r²SCAN+rVV10 predicts that a surface Zr atom (bonded to 6 O, and to Cl of the adsorbate; 1.2 Å below the adsorbate-free surface's top heavy atom; one of 4 alike) beside the adsorbed product of the step HfCl4 → HfCl3* + Cl* on clean monoclinic ZrO₂(1̄11) surface (coverage 0.75 per nm²) (remark: the product may have lower forms) has a shortest bond length Zr-O of 2.00 Å, a longest bond length Zr-O of 2.52 Å and a bond length Zr-Cl (to the adsorbate) of 2.73 Å.